{"formula": "CeAgIBr4", "sg": "C2/m, No. 12", "xc": "r²SCAN+rVV10", "average QTAIM charge of Ag [e]": 0.58, "average QTAIM charge of Ce [e]": 1.98, "average QTAIM charge of I [e]": -0.45, "average QTAIM charge of Br [e]": -0.53}
{"formula": "Sr2IrCu", "sg": "R3m, No. 160", "xc": "r²SCAN+rVV10", "average QTAIM charge of Sr [e]": 0.97, "average QTAIM charge of Ir [e]": -1.56, "average QTAIM charge of Cu [e]": -0.37}
{"formula": "nickel monoaluminide (NiAl)", "sg": "Pmmn, No. 59", "xc": "r²SCAN", "average QTAIM charge of Ni [e]": -1.84, "average QTAIM charge of Al [e]": 1.84}
{"formula": "La6InSi2", "sg": "Immm, No. 71", "xc": "r²SCAN", "average QTAIM charge of La [e]": 0.86, "average QTAIM charge of In [e]": -1.96, "average QTAIM charge of Si [e]": -1.59}